Computed values

RPBE at r²SCAN's lattice run on low quartz (silica), pair made of N replacing O and C replacing O, charge 0, C1 symmetry, local vibrational mode: the 2nd highest of 2, shared by the defect's C and N, in a phonon gap (remark: its lab check passed, but had no case like this) finished: harmonic wavenumber = 924 cm-1
HSE06 at r²SCAN's lattice run on Si (silicon), pair made of an interstitial N atom and an interstitial N atom, charge 0, C2h symmetry, local vibrational mode: the 3rd highest of 8, shared by the defect's N and N finished: harmonic wavenumber (64-site cell, one k-point) = 787 cm-1
r²SCAN run on 4H-silicon carbide, pair made of a C self-interstitial and C on the Si site, 4H polytype, charge +2, Cs symmetry, local vibrational mode: the 5th highest of 5, mostly of atoms other than the defect's C and C, in a phonon gap (remark: its lab check passed, but had no case like this) finished: harmonic wavenumber = 698 cm-1
rev-vdW-DF2 run on β-Si3N4(0001) with 6.0 NH2/nm² and 6.0 NH/nm², band of the Si-N stretch of NH2 bonded to Si (mixed with the motion of the slab's own bonds; one mode per cell) at the reacting site before the step N-H* + SiH2I2 → N-SiH2I* + HI, cell covering 1.5 square nanometres (remark: such values missed their lab check in r2SCAN+rVV10) finished: harmonic wavenumber = 815 cm-1